Computed values

a-InGaZnO (In:Ga:Zn = 1:3:6), 12 O atoms (those within 4 Å of the defect) at an O vacancy (charge +2; the missing O was bonded to 2 Ga and 2 Zn; nearest metals Zn at 2.1 Å, Ga at 2.5 Å, Zn at 2.5 Å, Ga at 3.3 Å and Ga at 3.3 Å); r2SCAN (remark: not checked against measurements; a learned potential made the glass; includes a lasting rearrangement of the glass; without the cell's charged background, about 0.2 eV higher per unit of positive charge); mean initial-state O 1s binding-energy shift (relative to the same atoms without the defect) -0.03 eV
amorphous In-Ga oxide (In:Ga = 2:1), 11 non-hydroxyl O atoms (those within 4 Å of the defect) at interstitial H (charge -1; as a hydroxyl; nearest metals In at 2.5 Å, In at 2.7 Å, In at 2.7 Å, In at 2.7 Å and In at 2.8 Å); r2SCAN (remark: not checked against measurements; a learned potential made the glass; metals trap two of the electrons, and in HSE06 such forms are almost never as stable as charge +1; includes a lasting rearrangement of the glass; without the cell's charged background, about 0.2 eV higher per unit of positive charge); mean initial-state O 1s binding-energy shift (relative to the same atoms without the defect) 0.01 eV
amorphous Ga-Zn oxide (Ga:Zn = 1:5), 11 O atoms (those within 4 Å of the defect) at interstitial H (charge -1; as H on metal; nearest metals Zn at 1.6 Å, Zn at 1.7 Å, Zn at 3.1 Å, Zn at 3.5 Å and Ga at 3.5 Å); r2SCAN (remark: not checked against measurements; a learned potential made the glass; usually not the lowest form at this charge; includes a lasting rearrangement of the glass; without the cell's charged background, about 0.2 eV higher per unit of positive charge); mean initial-state O 1s binding-energy shift (relative to the same atoms without the defect) -0.06 eV
amorphous In-Ga oxide (In:Ga = 1:2), 14 O atoms (those within 4 Å of the defect) at an O vacancy (charge +2; the missing O was bonded to 3 In and 1 Ga; nearest metals Ga at 2.3 Å, In at 2.3 Å, In at 2.4 Å, In at 2.7 Å and Ga at 2.9 Å); r2SCAN (remark: not checked against measurements; a learned potential made the glass; without the cell's charged background, about 0.2 eV higher per unit of positive charge); mean initial-state O 1s binding-energy shift (relative to the same atoms without the defect) -0.01 eV
indium zinc oxide (amorphous, 1 In per 3 Zn), 11 non-hydroxyl O atoms (those within 4 Å of the defect) at interstitial H (charge +1; as a hydroxyl; nearest metals Zn at 2.3 Å, Zn at 2.5 Å, In at 2.8 Å, In at 2.8 Å and In at 3.0 Å); r2SCAN (remark: not checked against measurements; a learned potential made the glass; includes a lasting rearrangement of the glass; without the cell's charged background, about 0.2 eV higher per unit of positive charge); mean initial-state O 1s binding-energy shift (relative to the same atoms without the defect) 0.02 eV